Q: What does PBEsol give for a neutral missing Ga atom (v_Ga) (3-fold site) in Ga₂Al₄N₃P₃ [Cm, #8] (24-atom simulation cell)?
A: The computed energy of the lowest unoccupied state relative to the highest occupied state is 0.000 eV.